Simulation summary

formula	space group	case	theory	remark	result
TaVSi2P2	P4mm	on the lattice of TaVSi2As2	PBEsol	-	calculated band gap 0.00 eV
CoPdNi2	#123	-	HSE06	doubtful: it relaxed to a cell whose proportions differ from the given one's by over 8%	V/N 12.8 Å^3/atom